Calculated properties

formula & symmetry & functional & remark & result \\
\hline
SnZr2Sb3 & P-4m2, #115 & r2SCAN meta-GGA & - & cell volume per atom 24.2 Å³ per atom \\
Al3Cu2FeZr2Sc & Amm2, #38 & r2SCAN meta-GGA & - & max. atomic-sphere spin moment m_s 2.07 Bohr magnetons \\
CdTlRbSe2 & C2/m, #12 & r2SCAN+rVV10 & - & formation energy from the elements -0.85 eV atom⁻¹ \\
Fe2ZrScGe2C & Cm, #8 & r2SCAN meta-GGA & - & Ge 4s orbital occupancy per atom 1.4; occupied Ge 4s band centre relative to E_F -9.59 eV; Ge 4p orbital occupancy per atom 3.2; occupied Ge 4p band centre relative to E_F -3.66 eV; C 2p orbital occupancy per atom 3.4; occupied C 2p band centre relative to E_F -4.02 eV \\
RhOF & P21 & r2SCAN meta-GGA & - & shear modulus 56.6 GPa; Young's modulus 150 GPa; Poisson's ratio 0.33; density 6.59 g/cm3; bulk modulus (K) 139 GPa; universal elastic anisotropy index 2.3 \\
HfNF & P21/c, #14 & r2SCAN meta-GGA & - & mean net atomic charge of Hf from Bader analysis 2.55 e; mean net atomic charge of N from Bader analysis -1.73 e; mean net atomic charge of F from Bader analysis -0.82 e \\
Zn3La2Si6 & Cmcm, #63 & r2SCAN meta-GGA & metallic, and in good metals electrons carry most of the heat & B/G ratio 1.42; speed of sound (longitudinal) 5.65 km s⁻¹; shear-wave speed c_s 3.41 km s⁻¹; v_m 3.77 km s⁻¹; Debye temperature θ_D 418 K; amorphous limit of the lattice thermal conductivity 0.96 W/m·K \\
NbS2 & Cmcm, #63 & r2SCAN+rVV10 & - & shortest Nb–S bond length 2.47 Å \\
Al4Zr2HfC6 & R-3m, #166 & r2SCAN meta-GGA & metallic, and in good metals electrons carry most of the heat & B/G ratio 1.38; speed of sound (longitudinal) 8.32 km s⁻¹; shear-wave speed c_s 5.05 km s⁻¹; v_m 5.58 km s⁻¹; Debye temperature θ_D 724 K; amorphous limit of the lattice thermal conductivity 1.9 W/m·K \\
IrCu2Cs2O6 & R-3m, #166 & r2SCAN+U & - & cell volume per atom 16.5 Å³ per atom \\
ScCaB4 & P6/mmm, #191 & r2SCAN meta-GGA & - & mean net atomic charge of Ca from Bader analysis 1.31 e; mean net atomic charge of Sc from Bader analysis 1.64 e; mean net atomic charge of B from Bader analysis -0.74 e \\
HoDyTl2Se4 & P2/m, #10 & r2SCAN+rVV10 & - & shortest Ho–Se bond length 2.85 Å; shortest Dy–Se bond length 2.86 Å; shortest Tl–Se bond length 3.28 Å \\